{"formula": "Ti5CN4", "sg": "C2/m", "xc": "GFN1-xTB (tight binding)", "lowest optical phonon at the zone centre (negative if imaginary) [cm⁻¹]": 139.5}